First-principles data

According to DFT (r2SCAN), tetragonal LiLa2AuO2Te2 (P-4m2, tetragonal) has a static dielectric constant of 21.
According to DFT (r2SCAN), triclinic CaAuF5 (P-1, triclinic) has a static dielectric constant of 6.
According to DFT-PBEsol, cubic Ti4IrRh3Sb4 (P-43m, cubic) (remark: doubtful) has a static dielectric constant of 27.
According to DFT (r2SCAN), monoclinic BaSr4N2Te2 (C2/m, monoclinic) (remark: doubtful) has a static dielectric constant of 17.
According to AM05, tetragonal Li2CsI3 (P-4m2, tetragonal) (pressurized to 4 GPa) has a static dielectric constant of 5.
According to DFT-PBEsol, orthorhombic Li2SrSnTe2Se2 (Fmm2, orthorhombic) (remark: doubtful) has a static dielectric constant of 14.
At the DFT (r2SCAN) level, CsRb3Pd2Te4 (C2) (remark: doubtful) shows a static dielectric constant of 10.
At the DFT-PBEsol level, tetragonal MgCd2HgSe4 (I-42m, tetragonal) (remark: doubtful) shows a static dielectric constant of 12.
At the DFT (r2SCAN) level, LiScPb2O6 (R3) (-0.8% uniaxial strain along [11-20]) shows a static dielectric constant of 18.
According to DFT (r2SCAN), In2TeS (Pmn21) (+2% uniaxial strain along [001]) has a static dielectric constant of 17.
According to DFT-PBEsol, tetragonal Mg2CdZnO4 (I-42m, tetragonal) has a static dielectric constant of 8.
At the DFT-PBEsol level, monoclinic RbCs2K2F5 (C2/m, monoclinic) shows a static dielectric constant of 9.
At the DFT (r2SCAN) level, tetragonal Fr2NbOF5 (I4mm, tetragonal) (-4.5% strain applied along the [100] axis) shows a static dielectric constant of 6.
According to DFT-PBEsol, triclinic Mg2Zn3CdSe4Te2 (P1, triclinic) has a static dielectric constant of 10.
According to DFT-PBEsol, GaB3P4 (Cm) (remark: doubtful) has a static dielectric constant of 11.
According to DFT-PBEsol, rhombohedral CaSc2ZrO6 (R3, rhombohedral) ([11-20]–[0001] shear strain: +1.2%) has a static dielectric constant of 19.
At the DFT-PBEsol level, monoclinic Al5P2SbAs2 (C2, monoclinic) shows a static dielectric constant of 12.
According to DFT (r2SCAN), NaCaScF6 (P3) has a static dielectric constant of 11.
According to DFT-PBEsol, cubic CaTeF6 (Fm-3m, cubic) has a static dielectric constant of 6.
According to DFT (r2SCAN), HfTiSi2S8 (I-4m2) (remark: doubtful) has a static dielectric constant of 18.
At the DFT (r2SCAN) level, rhombohedral Ra2LaSbO6 (R-3, rhombohedral) (-0.75% strain applied along the [11-20] axis) shows a static dielectric constant of 24.
At the DFT-PBEsol level, Zn2HgPI3 (Pm) shows a static dielectric constant of 10.
At the DFT (r2SCAN) level, layered perovskite K2SrTa2O7 (remark: doubtful: two programs disagree under PBEsol) shows a static dielectric constant of 42.
At the DFT-PBEsol level, Rb2YScSe3S (Pm) shows a static dielectric constant of 14.